First-principles data

Li₃Ce₃NpS₈ (R3̄m) | r2SCAN | magnetisation μ_0M 0.20 T
Na₂Ag₂USe₄ (C2/m) | r2SCAN | magnetisation μ_0M 0.10 T
K₅Np₃O₁₂ (P6̄2m) | r2SCAN | magnetisation μ_0M 0.068 T | spin polarization at the Fermi level 100 %
Na3EuF6 (R-3) | r2SCAN | magnetisation μ_0M 0.46 T
Fe₂Co₃Pt (P1̄) | r2SCAN | magnetisation μ_0M 1.90 T | spin polarization at the Fermi level -59 %
CoSb₂F₈ (C2/m) | r2SCAN+U+rVV10 | magnetisation μ_0M 0.19 T
Ni2Pd9Bi (P4/mmm) | r2SCAN | magnetisation μ_0M 0.25 T | spin polarization at the Fermi level -37 %
AcUHfO6 (P-31c) | r2SCAN+U | magnetisation μ_0M 0.080 T